Calculated properties

K5H4F [C2/m]; DFT-HSE06; theoretical min. direct gap: 4.891 eV
IrNiGe4 [P4/mmm]; DFT-PBEsol; lowest zone-centre optic mode frequency (negative when imaginary): 99.10 cm-1